Calculated properties

Q: What does PBEsol, at the excited state's structure give for elpasolite Rb₂NaYF₆?
A: The energy gap from the Ce³⁺ 5d level up to the bottom of the conduction band is 0.95 eV.